compound, space group, system, theory, remark, result
Cs2Zn3S4, Ibam, "neutral Zn vacancy (site 1 of 2), 36-atom cell", DFT (r2SCAN), -, cell spin magnetic moment 2 Bohr magnetons; max. atomic spin moment m_s 0.294 Bohr magnetons
LaCO, C2/m, "(010) surface, 4.0 Å film", DFT (LDA), -, electron affinity χ 1.67 eV
Zr2PtSi2 (zirconium platinum silicide), "C2/m, No. 12", "Ti_Zr center, 1 of 14 replaced", r²SCAN+SOC, doubtful: it includes the strain energy of another functional's geometry, ΔE_sub 0.73 eV
Sc2TiO5, Cmcm, "(001) surface, 5.0 Å film", MACE-MPA-0 (machine-learned potential), -, γ_surf 1.37 J/m2
intermetallic Ti3CuZn2, "P4/mmm, No. 123", -, DFT-PBEsol, -, formation energy per atom -0.16 eV per atom
SrAg2GaS4 (strontium silver gallium sulfide), -, "slab model of the (100) surface, ~10 Å thick, indexed on the ordered crystal's axes", DFT-PBEsol, -, D(E) averaged from about 0.2 eV below to about 0.2 eV above E_F 0.419 states/eV per atom
intermetallic Pt8Ag(100), "I4/mmm, No. 139", 10.1 Å thick film, DFT (r2SCAN), -, γ_surf 2.01 J/m2
intermetallic Sc4IrPt2Zn, "R-3m, No. 166", "neutral Pt_Ir center, supercell size: 32 atoms", EV93, -, D(E) averaged from about 0.4 eV below to about 0.4 eV above E_F 0.606 states/eV per atom